Calculations on the Cl_Cu + O_i defect complex in Cu [Fm3̄m, no. 225] (separated by 3.53 Å, 1 host atom adjacent to both, 6 Cu around O, 108-site supercell) with r2SCAN yield a shortest oxygen-copper distance of 1.92 Å.